First-principles data

According to r2SCAN+rVV10, BaPd3Hf4O12 (Im-3) has an elastic shear modulus of 100 GPa and a modulus of elasticity of 261 GPa.

According to r²SCAN, Fe7Ga5Al19 (R3, #146) has an elastic shear modulus of 72 GPa and a modulus of elasticity of 184 GPa.

At the r²SCAN level, Ir3Ga4Al (P-4n2, #118) shows an elastic shear modulus of 80 GPa and a modulus of elasticity of 209 GPa.

At the r²SCAN level, Na2PbNiO4 (C2/c, #15) shows an elastic shear modulus of 57 GPa and a modulus of elasticity of 143 GPa.

According to r²SCAN, FePdSb2Te2 (P21, #4) has an elastic shear modulus of 45 GPa and a modulus of elasticity of 114 GPa.

At the r²SCAN level, Lu2NiP2 (P63/mmc) shows an elastic shear modulus of 67 GPa and a modulus of elasticity of 169 GPa.

According to r2SCAN+rVV10, ZnHfO3 (R-3c, #167) has an elastic shear modulus of 89 GPa and a modulus of elasticity of 234 GPa.

According to r2SCAN+rVV10, Cs4Te3SeS2 (Pm, #6) has an elastic shear modulus of 10 GPa and a modulus of elasticity of 24 GPa.

According to PBEsol, Tm2B5C (Pmc21) has an elastic shear modulus of 133 GPa and a modulus of elasticity of 320 GPa.

At the r2SCAN+U level, K2BaNi3O6 (P-1) shows an elastic shear modulus of 26 GPa and a modulus of elasticity of 68 GPa.

At the r2SCAN+rVV10 level, Ta4WSb3As (Cm) shows an elastic shear modulus of 71 GPa and a modulus of elasticity of 177 GPa.

At the r²SCAN level, cubic antiperovskite Na3HSe shows an elastic shear modulus of 24 GPa and a modulus of elasticity of 56 GPa.

According to r2SCAN+rVV10, Be2GeSiN4 (I-4, #82) has an elastic shear modulus of 171 GPa and a modulus of elasticity of 409 GPa.

According to r2SCAN+U, Ni2FeF6 (P42/mnm, #136) has an elastic shear modulus of 40 GPa and a modulus of elasticity of 109 GPa.

At the r²SCAN level, ScRh3Ga2 (Cmmm, #65) shows an elastic shear modulus of 75 GPa and a modulus of elasticity of 198 GPa.

At the r²SCAN level, Fe4Pd3Au (I4/mmm, #139) shows an elastic shear modulus of 72 GPa and a modulus of elasticity of 190 GPa.

According to r²SCAN, Na6Bi2Mg2HgCdO12 (P2, #3) has an elastic shear modulus of 51 GPa and a modulus of elasticity of 129 GPa.

At the r²SCAN level, Sc6In2O (Fm-3m) shows an elastic shear modulus of 43 GPa and a modulus of elasticity of 110 GPa.

According to r2SCAN+rVV10, Rb2Mg3Te4 (Pm) has an elastic shear modulus of 8 GPa and a modulus of elasticity of 20 GPa.

According to r2SCAN+rVV10, VC (P63/mmc, #194) has an elastic shear modulus of 236 GPa and a modulus of elasticity of 569 GPa. Experimentally, VC (Fm-3m) has a shear modulus of 157 GPa (298 K) and a Young's modulus of 434 GPa (ceramic, 298 K, self-bonded sintered compact).

At the r²SCAN level, Rb3CuSiTe4 (P212121, #19) shows an elastic shear modulus of 6 GPa and a modulus of elasticity of 16 GPa.

At the PBEsol level, Ge2Te3 (R-3m, #166) shows an elastic shear modulus of 8 GPa and a modulus of elasticity of 23 GPa.

At the r²SCAN level, InGa3N4 (P-43m) shows an elastic shear modulus of 92 GPa and a modulus of elasticity of 235 GPa.

According to PBEsol, ScZrN2 (P63/mmc, #194) has an elastic shear modulus of 170 GPa and a modulus of elasticity of 411 GPa.